Relaxed structures from a DFT study of interstitial O near the interface of amorphous HfO2 on amorphous InGa3Zn2O8

They can include metastable forms and reference structures, such as a clean host or a free molecule. Learned potentials proposed many of the starting structures, and made any amorphous part.

A periodic cell (Ga30Hf40In10O161Zn20), relaxed in r2SCAN:
261
Lattice="11 0 0 0 11 0 0 0 25.96" pbc="T T T"
O 6.268 8.395 -0.001
Ga 0.848 4.857 0.138
O 0.61 1.317 0.364
Ga 1.802 9.349 0.523
O 4.516 5.75 0.682
O 4.298 10.979 0.652
O 0.512 8.057 0.813
O 10.251 5.83 0.924
O 3.444 8.454 0.882
Zn 4.774 1.876 0.974
In 9.736 2.427 1.078
O 7.678 9.967 1.306
O 1.815 5.516 1.62
Zn 7.281 0.85 1.713
O 7.174 5.844 1.676
Zn 7.064 7.965 1.768
In 9.77 9.798 1.804
O 1.027 10.345 1.915
Zn 5.716 4.55 1.985
Ga 1.387 1.258 2.114
O 3.14 2.005 2.146
O 6.231 2.61 2.126
Ga 4.517 9.764 2.08
Ga 0.494 6.76 2.247
O 9.004 7.77 2.314
O 0.577 3.007 2.36
In 3.47 6.789 2.379
O 9.332 0.845 2.463
Ga 8.881 5.611 2.503
O 8.927 3.717 2.568
Zn 2.555 3.83 2.561
O 5.245 8.07 2.852
O 5.755 0.06 2.993
O 1.704 7.822 3.146
O 4.206 4.881 3.218
O 3.327 10.136 3.444
O 10.574 5.787 3.539
Zn 7.55 2.886 3.617
Zn 4.003 0.986 3.678
Ga 1.489 9.631 3.702
Ga 0.105 4.038 3.853
O 1.157 0.717 4.043
O 10.307 9.6 3.958
O 8.153 6.037 4.265
In 10.066 0.753 4.492
O 1.857 4.268 4.487
In 9.043 7.93 4.477
Ga 6.728 10.655 4.481
Ga 5.481 7.855 4.721
O 7.11 8.892 4.681
O 3.52 6.906 4.822
Ga 3.438 5.046 4.915
O 8.01 0.963 4.952
O 10.255 2.916 5.035
O 6.602 3.579 5.086
O 3.641 1.897 5.274
Ga 7.251 5.193 5.588
O 1.643 9.323 5.576
O 5.954 6.453 5.775
O 5.859 0.239 6
In 1.888 1.079 6.023
Zn 5.129 2.713 6.09
Ga 2.793 8.026 6.094
O 4.585 8.675 6.335
O 9.802 7.799 6.415
O 10.767 0.24 6.518
O 4.26 4.529 6.498
Zn 0.025 9.256 6.665
Ga 7.486 1.071 6.806
Ga 10.492 3.267 6.816
Ga 4.748 10.345 7.141
O 10.809 5.022 7.25
O 8.13 5.132 7.252
O 1.042 2.439 7.384
O 3.027 10.945 7.435
Ga 9.495 6.389 7.537
Zn 5.522 7.146 7.486
O 9.107 2.25 7.583
O 6.332 2.311 7.575
O 3.262 4.524 7.575
O 2.099 7.386 7.674
Zn 1.532 5.488 7.843
O 8.311 10.7 7.808
Ga 9.952 0.542 8.229
O 7.207 7.641 8.324
O 0.375 9.806 8.64
O 5.76 10.43 8.647
In 7.702 3.575 8.674
Ga 7.4 9.39 8.897
Ga 2.199 10.263 8.946
O 4.532 6.569 9.048
Zn 1.849 2.521 9.056
Zn 5.502 1.428 9.24
O 10.16 6.889 9.204
O 3.86 2.688 9.308
Ga 4.163 4.579 9.38
Ga 2.799 7.341 9.49
O 3.484 9.114 9.588
O 2.326 5.464 9.739
O 6.092 4.573 9.78
Ga 10.677 8.635 9.964
O 1.996 0.674 10.056
O 9.944 0.991 10.054
O 7.216 1.988 10.056
O 8.943 9.325 10.141
In 6.403 6.696 10.196
O 8.898 4.147 10.407
O 1.3 7.893 10.61
O 6.442 8.894 10.594
Ga 9.58 5.864 10.661
O 1.215 3.076 10.794
Ga 4.83 9.839 10.768
O 4.934 0.648 10.948
Ga 8.335 0.91 11.028
Zn 0.494 0.417 11.188
In 3.367 1.937 11.286
O 8.208 6.862 11.263
Zn 7.167 3.478 11.488
O 3.68 4.118 11.504
Ga 1.837 4.767 11.486
O 10.962 5.272 11.711
Ga 8.003 8.802 11.744
O 5.181 6.704 11.901
O 0.054 9.621 11.923
In 10.243 3.137 11.973
O 7.808 10.676 12.277
O 4.382 9.266 12.438
O 8.322 2.132 12.485
Ga 4.793 5.101 12.549
Ga 1.107 8.079 12.514
O 10.983 1.333 12.843
O 2.106 6.367 12.83
O 2.836 0.957 13.014
O 6.252 4.098 12.998
Zn 5.702 8.074 13.229
O 1.432 3.789 13.299
O 10.569 7.391 13.406
O 7.595 8.269 13.442
Zn 10.333 10.436 13.502
Zn 3.437 10.212 13.697
O 9.802 4.126 13.847
Hf 0.255 5.532 13.875
Hf 7.417 0.829 14.101
Hf 1.551 2.002 14.102
O 2.054 8.628 14.118
O 4.285 5.243 14.365
Zn 8.911 7.436 14.563
O 5.718 2.031 14.719
Hf 3.163 6.939 14.714
O 8.904 10.689 14.791
Hf 5.739 4.021 15.046
O 4.904 7.948 15
O 0.519 10.818 15.079
O 8.459 2.151 15.347
O 6.107 10.623 15.262
O 1.659 5.669 15.376
O 3.027 2.455 15.516
O 7.337 5.067 15.583
O 10.066 5.961 15.613
O 3.29 10.572 15.58
O 0.396 2.232 15.757
Hf 9.141 4.093 15.815
Hf 9.944 0.869 16.122
Hf 4.592 0.994 16.12
O 7.93 7.858 16.195
Hf 1.536 9.472 16.171
Hf 6.162 8.878 16.429
O 2.675 7.67 16.618
O 10.97 8.116 16.712
O 5.405 3.972 17.032
O 10.958 4.139 17.072
Hf 0.687 6.223 17.085
Hf 1.828 3.006 17.162
O 10.134 10.398 17.511
O 5.949 1.228 17.607
O 5.468 7.208 17.567
O 8.437 4.292 17.727
Hf 6.851 5.656 17.792
Hf 9.128 8.51 17.75
O 3.494 1.888 17.901
O 9.512 1.851 17.892
O 4.941 9.736 17.928
O 7.496 9.73 17.89
O 2.141 10.084 17.924
O 2.187 4.841 18.022
Hf 3.676 8.101 18.431
O 1.04 1.783 18.561
O 8.235 6.865 18.701
Hf 5.279 2.865 18.791
Hf 10.048 3.665 18.905
O 10.75 5.784 18.913
O 1.647 7.528 18.995
Hf 6.405 10.958 19.208
Hf 10.069 0.432 19.259
Hf 2.675 0.508 19.318
O 6.073 4.796 19.412
O 10.131 8.46 19.55
O 3.829 6.477 19.675
O 6.918 2.117 19.787
Hf 1.78 5.637 19.922
O 4.633 0.946 19.992
O 3.257 9.437 20.098
O 8.354 10.826 20.121
O 0.77 10.814 20.201
O 0.729 3.911 20.322
O 8.856 4.545 20.277
O 4.184 3.458 20.419
Hf 9.461 6.519 20.447
O 9.85 2.099 20.463
Hf 0.965 8.791 20.51
O 6.135 9.757 20.917
O 2.37 1.615 21.129
Hf 4.744 5.338 21.161
Hf 7.613 3.264 21.276
O 0.403 6.807 21.273
O 8.054 7.706 21.319
Hf 0.562 2.291 21.514
O 2.658 5.6 21.744
Hf 8.089 9.648 21.803
Hf 4.372 9.061 21.852
O 10.255 9.484 21.933
Hf 4.216 2.02 21.982
O 6.641 4.913 21.97
O 5.289 7.193 22.006
O 2.276 8.455 22.147
O 6.229 2.149 22.499
O 9.132 5.734 22.488
O 4.236 10.977 22.515
O 8.706 2.797 22.924
O 4.244 3.977 22.886
Hf 7.229 6.692 22.933
O 0.486 3.47 23.116
Hf 1.625 6.779 23.061
O 0.427 0.935 23.218
O 7.149 8.736 23.469
O 8.658 10.77 23.493
Hf 10.651 10.161 23.735
Hf 9.668 4.358 23.834
O 3.172 1.725 24.018
O 0.324 8.218 23.967
O 4.258 8.935 23.998
Hf 7.104 2.214 24.396
O 5.786 5.966 24.432
O 3.087 6.356 24.395
O 0.291 5.795 24.485
Hf 3.927 10.873 24.546
O 6.071 0.327 24.686
Hf 1.268 2.165 24.656
O 8.43 6.672 24.734
Hf 4.129 4.481 24.767
O 1.923 10.312 24.943
O 8.028 3.961 25.018
Hf 7.482 9.956 25.135
Hf 4.633 7.459 25.311
O 5.423 3.019 25.407
Hf 10.174 7.363 25.379
O 10.666 3.489 25.507
O 2.321 3.817 25.466
O 9.591 9.426 25.505
Zn 7.204 5.513 25.77
O 8.206 1.31 25.885

A periodic cell (Ga30Hf40In10O161Zn20, net moment 2 μB), relaxed in r2SCAN:
261
Lattice="11 0 0 0 11 0 0 0 25.96" pbc="T T T"
O 6.218 8.437 0.021
Ga 0.855 4.857 0.165
O 0.605 1.32 0.396
O 4.204 0.016 0.644
Ga 1.777 9.386 0.555
O 4.485 5.757 0.749
O 10.264 5.883 0.949
O 0.42 8.152 0.881
O 3.401 8.472 0.91
Zn 4.769 1.88 1.021
In 9.747 2.406 1.075
O 7.769 9.939 1.271
O 1.814 5.54 1.647
Zn 7.298 0.829 1.68
O 7.164 5.867 1.708
Zn 7.039 8.009 1.767
In 9.804 9.812 1.832
Zn 5.648 4.603 2.008
O 1.03 10.391 1.964
O 6.271 2.688 2.061
Ga 4.458 9.813 2.076
Ga 1.412 1.282 2.158
O 3.157 2.031 2.203
O 0.602 3.03 2.341
Ga 0.523 6.809 2.275
O 8.958 7.787 2.399
Ga 8.887 5.772 2.527
In 3.454 6.763 2.496
O 9.239 0.93 2.558
O 9.056 3.836 2.591
Zn 2.563 3.854 2.632
O 5.801 0.067 2.819
O 5.189 8.087 2.849
O 1.725 7.898 3.153
O 4.201 4.84 3.337
Zn 7.534 3.08 3.48
O 3.33 10.215 3.486
O 10.641 5.831 3.579
Ga 10.835 4.004 3.708
Zn 3.942 1.05 3.845
Ga 1.486 9.706 3.77
O 10.272 9.666 3.965
O 1.149 0.792 4.093
O 8.207 6.084 4.33
Ga 6.599 10.735 4.427
O 1.821 4.28 4.521
In 10.004 0.786 4.584
In 8.96 8.056 4.554
Ga 5.425 7.885 4.691
O 6.989 8.972 4.719
O 3.412 6.75 4.858
O 10.122 2.976 5.04
O 6.614 3.593 5.013
O 3.444 2.435 5.142
Ga 3.537 4.889 5.16
O 7.964 0.671 5.259
O 5.251 0.489 5.475
Ga 7.217 5.204 5.575
O 1.57 9.274 5.599
O 5.918 6.478 5.72
Ga 2.678 7.924 6.048
In 1.803 1.406 6.105
Zn 5.17 2.772 6.085
O 4.484 8.659 6.239
O 10.841 0.443 6.532
O 9.607 8.076 6.516
Ga 10.471 3.604 6.743
Zn 10.984 9.424 6.738
O 4.257 4.478 6.816
Ga 4.647 10.4 6.844
Ga 7.403 0.71 7.037
O 1.244 3.194 7.072
O 10.558 5.392 7.081
O 3.069 0.141 7.335
O 7.981 5.163 7.264
Zn 5.655 7.332 7.394
O 6.431 2.211 7.507
Ga 9.144 6.642 7.6
O 2.075 7.341 7.659
O 9.405 2.554 7.835
O 6.224 10.38 7.806
O 8.639 10.86 8.116
Zn 0.938 5.866 8.248
O 7.442 7.603 8.247
Ga 10.193 0.91 8.404
O 0.486 9.627 8.647
O 1.057 1.148 8.674
In 7.757 3.587 8.685
Ga 4.257 4.694 8.724
Ga 7.635 9.38 8.834
Ga 2.164 10.466 8.836
Zn 1.751 2.983 8.896
O 4.569 6.67 8.857
Zn 5.428 1.733 9.118
O 3.766 2.894 9.1
O 10.227 6.84 9.244
O 3.567 9.222 9.329
Ga 2.874 7.44 9.37
O 6.044 4.623 9.508
O 2.377 5.439 9.553
Ga 10.789 8.615 10.022
O 7.126 2.094 10.125
In 6.36 6.65 10.118
O 9.018 9.249 10.194
O 9.887 1.129 10.339
O 6.422 8.962 10.329
O 2.118 0.314 10.483
O 4.811 0.644 10.511
O 8.861 4.148 10.524
O 1.452 7.848 10.615
Ga 9.563 5.856 10.73
Ga 4.771 9.842 10.67
O 1.268 3.089 10.766
Ga 8.201 0.935 11.067
In 3.307 2.001 11.134
O 8.129 6.847 11.19
Zn 0.423 0.354 11.27
Ga 1.91 4.809 11.409
Zn 7.278 3.51 11.63
O 3.629 4.052 11.619
O 0.017 5.255 11.672
Ga 7.937 8.807 11.677
O 5.152 6.708 11.825
O 0.057 9.512 11.919
In 10.315 3.027 11.972
O 7.599 10.658 12.229
O 4.47 9.346 12.372
Ga 4.788 5.091 12.5
Ga 1.173 8.018 12.508
O 8.314 2.071 12.58
O 2.134 6.323 12.814
O 3.084 1.078 13.001
O 0.111 1.283 12.971
O 6.235 4.114 13.033
Zn 5.694 8.058 13.191
O 1.413 3.761 13.325
O 10.599 7.346 13.39
O 7.596 8.241 13.371
Zn 10.361 10.312 13.521
Zn 3.464 10.243 13.646
O 9.779 4.099 13.799
Hf 0.266 5.472 13.853
Hf 7.435 0.805 14.112
Hf 1.745 2.024 14.102
O 2.133 8.617 14.068
O 4.279 5.263 14.326
Zn 8.947 7.464 14.518
Hf 3.178 6.921 14.708
O 5.791 2.006 14.759
O 8.9 10.644 14.759
O 4.924 7.941 14.961
Hf 5.616 3.976 15.083
O 0.424 10.577 15.115
O 6.092 10.582 15.275
O 8.553 2.105 15.36
O 1.661 5.667 15.355
O 3.216 2.589 15.525
O 3.221 10.652 15.523
O 7.252 5.008 15.602
O 10.053 5.917 15.588
O 0.643 1.989 15.815
Hf 9.069 4.086 15.773
Hf 10.004 0.804 16.104
Hf 4.636 0.948 16.132
O 7.973 7.864 16.143
Hf 1.581 9.405 16.185
Hf 6.179 8.832 16.421
O 2.734 7.647 16.616
O 10.996 8.052 16.741
O 10.955 4.035 16.991
O 5.389 3.955 17.092
Hf 0.651 6.137 17.056
Hf 1.889 2.955 17.18
O 10.084 10.351 17.53
O 5.985 1.196 17.624
O 5.494 7.167 17.561
O 8.448 4.247 17.717
Hf 9.138 8.46 17.748
Hf 6.837 5.585 17.817
O 3.515 1.806 17.893
O 9.576 1.802 17.884
O 7.476 9.648 17.915
O 4.924 9.713 17.883
O 2.139 10.064 17.929
O 2.165 4.811 18.01
Hf 3.696 8.062 18.443
O 1.084 1.792 18.635
O 8.236 6.813 18.69
Hf 5.291 2.809 18.826
Hf 10.073 3.618 18.88
O 10.751 5.727 18.89
O 1.674 7.502 19.016
Hf 6.417 10.909 19.211
Hf 10.079 0.398 19.267
Hf 2.685 0.469 19.336
O 6.113 4.724 19.465
O 10.133 8.398 19.557
O 3.854 6.413 19.659
O 6.933 2.071 19.812
Hf 1.789 5.609 19.918
O 4.645 0.918 20.002
O 3.292 9.403 20.101
O 8.361 10.783 20.114
O 0.778 10.763 20.202
O 0.734 3.898 20.339
O 8.881 4.502 20.278
O 4.172 3.423 20.431
Hf 9.458 6.479 20.447
O 9.862 2.067 20.463
Hf 0.962 8.748 20.513
O 6.137 9.714 20.911
O 2.376 1.563 21.157
Hf 4.745 5.304 21.18
Hf 7.614 3.253 21.279
O 0.401 6.761 21.274
O 8.051 7.661 21.329
Hf 0.574 2.272 21.512
O 2.668 5.584 21.744
Hf 8.093 9.611 21.796
Hf 4.38 9.033 21.871
O 10.256 9.438 21.933
Hf 4.215 1.993 22.001
O 6.638 4.892 22.007
O 5.281 7.16 22.018
O 2.282 8.423 22.141
O 6.226 2.138 22.517
O 9.126 5.716 22.52
O 4.263 10.953 22.53
O 8.704 2.778 22.928
O 4.237 3.959 22.902
Hf 7.216 6.673 22.959
O 0.498 3.452 23.126
Hf 1.629 6.752 23.066
O 0.41 0.932 23.23
O 7.113 8.726 23.455
O 8.649 10.749 23.466
Hf 10.66 10.142 23.727
Hf 9.681 4.323 23.831
O 3.162 1.705 24.013
O 0.363 8.205 23.978
O 4.228 8.911 24.021
Hf 7.087 2.216 24.41
O 3.08 6.34 24.416
O 0.29 5.785 24.503
O 5.771 5.968 24.487
Hf 3.912 10.855 24.557
O 6.077 0.32 24.729
Hf 1.269 2.149 24.671
Hf 4.129 4.474 24.777
O 8.407 6.735 24.771
O 1.889 10.321 24.95
O 8.024 3.975 25.012
Hf 7.494 9.93 25.11
O 5.41 3.007 25.406
Hf 10.182 7.367 25.376
Hf 4.591 7.457 25.371
O 10.666 3.498 25.528
O 2.32 3.807 25.484
O 9.604 9.43 25.457
Zn 7.221 5.517 25.801
O 8.228 1.329 25.895

A periodic cell (Ga30Hf40In10O161Zn20, charge +1, net moment 1 μB), relaxed in r2SCAN:
261
Lattice="11 0 0 0 11 0 0 0 25.96" pbc="T T T"
O 6.261 8.4 0
Ga 0.865 4.837 0.169
O 0.637 1.327 0.378
Ga 1.803 9.362 0.538
O 4.512 5.733 0.725
O 4.279 10.986 0.66
O 10.277 5.835 0.934
O 0.458 8.118 0.854
O 3.434 8.453 0.892
Zn 4.78 1.88 0.974
In 9.748 2.432 1.086
O 7.704 9.953 1.304
Zn 7.3 0.842 1.703
O 1.826 5.507 1.654
O 7.174 5.846 1.694
Zn 7.074 7.961 1.757
In 9.797 9.784 1.798
O 1.079 10.377 1.944
Zn 5.699 4.565 2.036
Ga 1.423 1.29 2.118
O 6.223 2.619 2.136
Ga 4.503 9.768 2.081
O 3.173 2.026 2.177
Ga 0.509 6.774 2.253
O 9.002 7.757 2.333
O 9.359 0.841 2.445
O 0.602 3.031 2.369
In 3.473 6.756 2.425
Ga 8.89 5.617 2.513
O 8.916 3.724 2.557
Zn 2.622 3.84 2.674
O 5.234 8.067 2.833
O 5.783 0.055 2.972
O 1.735 7.84 3.127
O 4.238 4.892 3.359
O 3.373 10.154 3.497
Zn 7.535 2.898 3.606
O 10.591 5.808 3.551
Zn 4.07 1.015 3.696
Ga 1.532 9.644 3.707
Ga 0.152 4.072 3.856
O 10.303 9.623 3.958
O 1.193 0.758 4.065
O 8.174 6.027 4.289
In 10.108 0.777 4.462
In 9.053 7.938 4.478
Ga 6.751 10.637 4.455
O 1.887 4.255 4.56
Ga 5.446 7.851 4.679
O 7.092 8.873 4.702
O 8.052 0.944 4.909
O 3.486 6.895 4.867
O 10.244 2.958 5.01
O 6.623 3.518 5.144
Ga 3.457 5.045 5.123
O 3.698 1.976 5.267
O 1.588 9.262 5.55
Ga 7.213 5.174 5.552
O 5.903 6.429 5.725
O 5.891 0.274 5.966
In 1.911 1.266 6.002
Ga 2.77 8.03 6.106
Zn 5.061 2.876 6.23
O 4.588 8.698 6.301
O 10.831 0.324 6.544
O 9.731 7.899 6.451
Ga 7.527 1.127 6.713
Zn 0.013 9.315 6.652
Ga 10.431 3.412 6.764
O 4.063 4.561 6.818
Ga 4.734 10.389 7.048
O 1.056 2.679 7.313
O 10.553 5.146 7.303
O 7.961 5.183 7.271
O 2.974 10.884 7.291
Zn 5.714 7.328 7.375
O 6.405 2.307 7.589
O 9.118 2.31 7.569
Ga 9.138 6.607 7.612
O 2.05 7.47 7.713
O 8.314 10.758 7.787
Ga 9.943 0.595 8.195
Zn 0.948 5.923 8.247
O 7.432 7.641 8.245
O 3.972 2.115 8.282
O 5.769 10.354 8.572
In 7.699 3.621 8.682
Ga 4.189 4.907 8.662
O 0.38 9.825 8.66
O 4.561 6.809 8.856
Ga 7.47 9.412 8.855
Ga 2.184 10.367 8.864
Zn 5.715 1.313 9.143
Zn 1.284 2.591 9.11
O 3.516 3.065 9.139
O 10.211 6.902 9.212
O 5.924 4.651 9.472
Ga 2.841 7.467 9.459
O 2.415 5.514 9.58
O 3.418 9.248 9.649
O 1.91 0.82 9.934
O 9.979 1.019 10.026
Ga 10.714 8.682 10.009
O 7.242 2.02 10.108
O 8.952 9.355 10.136
In 6.332 6.651 10.17
O 8.84 4.173 10.439
O 6.431 8.858 10.479
O 1.329 7.826 10.607
O 4.803 0.755 10.709
Ga 9.561 5.87 10.685
Ga 4.867 9.904 10.7
O 1.137 3.156 10.843
Ga 8.397 0.913 11.037
Zn 0.513 0.374 11.177
O 8.15 6.868 11.167
In 3.246 1.975 11.251
Ga 1.866 4.865 11.4
Zn 7.284 3.451 11.594
O 3.546 4.01 11.633
O 10.982 5.314 11.688
Ga 7.956 8.809 11.695
O 5.073 6.683 11.842
O 0.066 9.575 11.869
In 10.298 3.135 12.11
O 7.715 10.682 12.218
O 4.61 9.428 12.427
O 8.395 2.092 12.514
Ga 4.734 5.052 12.503
Ga 1.131 8.024 12.502
O 10.975 1.245 12.82
O 2.117 6.293 12.804
O 2.776 0.869 12.914
O 6.232 4.112 12.951
Zn 5.714 8.03 13.197
O 1.25 3.662 13.384
O 10.599 7.389 13.418
O 7.616 8.227 13.383
Zn 10.356 10.375 13.494
Zn 3.477 10.18 13.671
O 9.674 4.226 13.818
Hf 0.255 5.503 13.893
O 2.126 8.6 14.037
Hf 7.405 0.783 14.108
Hf 1.548 1.865 14.149
O 4.301 5.232 14.345
Zn 8.922 7.42 14.556
O 5.719 2.016 14.699
Hf 3.189 6.918 14.72
O 8.916 10.655 14.757
Hf 5.742 4.01 15.043
O 4.926 7.934 14.962
O 0.55 10.811 15.046
O 8.453 2.124 15.339
O 6.12 10.605 15.268
O 1.668 5.669 15.373
O 3.017 2.414 15.497
O 3.292 10.568 15.543
O 7.333 5.052 15.584
O 10.076 5.941 15.626
O 0.366 2.203 15.771
Hf 9.135 4.071 15.831
Hf 9.928 0.844 16.123
Hf 4.6 0.981 16.123
O 7.944 7.86 16.17
Hf 1.554 9.458 16.178
Hf 6.168 8.857 16.438
O 2.705 7.684 16.598
O 10.99 8.105 16.698
O 5.39 3.94 17.012
O 10.96 4.122 17.07
Hf 0.687 6.205 17.096
Hf 1.824 2.994 17.161
O 5.47 7.186 17.549
O 10.143 10.377 17.502
O 5.954 1.21 17.603
O 8.434 4.273 17.726
Hf 9.135 8.491 17.747
Hf 6.853 5.637 17.799
O 9.506 1.831 17.887
O 3.495 1.872 17.889
O 4.939 9.719 17.916
O 7.499 9.706 17.887
O 2.136 10.097 17.904
O 2.188 4.827 18.015
Hf 3.683 8.081 18.441
O 1.04 1.786 18.562
O 8.234 6.849 18.689
Hf 5.278 2.846 18.796
Hf 10.056 3.647 18.914
O 10.747 5.767 18.911
O 1.652 7.512 18.979
Hf 6.409 10.944 19.215
Hf 10.069 0.414 19.259
Hf 2.679 0.503 19.326
O 6.07 4.774 19.404
O 10.134 8.44 19.543
O 3.835 6.461 19.675
O 6.919 2.098 19.786
Hf 1.782 5.622 19.929
O 4.634 0.933 19.984
O 3.255 9.425 20.087
O 8.357 10.807 20.115
O 0.774 10.794 20.189
O 0.73 3.899 20.321
O 8.858 4.529 20.277
O 4.188 3.441 20.425
O 9.858 2.081 20.458
Hf 9.461 6.503 20.456
Hf 0.966 8.774 20.514
O 6.134 9.741 20.913
O 2.37 1.603 21.127
Hf 4.745 5.322 21.174
Hf 7.611 3.249 21.282
O 0.409 6.789 21.269
O 8.05 7.686 21.317
Hf 0.562 2.278 21.524
O 2.661 5.586 21.747
Hf 8.091 9.63 21.803
Hf 4.371 9.044 21.86
O 10.262 9.46 21.928
Hf 4.217 2.009 21.996
O 6.643 4.901 21.971
O 5.288 7.177 22.013
O 2.282 8.436 22.14
O 6.231 2.136 22.498
O 9.137 5.728 22.494
O 4.237 10.962 22.515
O 8.713 2.79 22.921
O 4.248 3.968 22.893
Hf 7.229 6.68 22.947
O 0.494 3.465 23.117
Hf 1.631 6.761 23.074
O 0.427 0.928 23.221
O 7.152 8.723 23.466
O 8.659 10.76 23.479
Hf 10.656 10.147 23.732
Hf 9.676 4.349 23.84
O 3.179 1.714 24.011
O 0.343 8.206 23.974
O 4.259 8.919 24.006
Hf 7.109 2.204 24.4
O 3.093 6.347 24.406
O 0.303 5.784 24.499
O 5.785 5.958 24.457
Hf 3.929 10.86 24.55
O 6.072 0.316 24.693
Hf 1.278 2.159 24.66
O 8.434 6.668 24.749
Hf 4.139 4.472 24.776
O 1.92 10.308 24.945
O 8.03 3.956 25.013
Hf 7.489 9.945 25.133
Hf 4.623 7.453 25.34
O 5.431 3.006 25.403
Hf 10.183 7.351 25.382
O 10.673 3.484 25.512
O 2.33 3.809 25.468
O 9.592 9.42 25.483
Zn 7.21 5.496 25.791
O 8.212 1.306 25.886
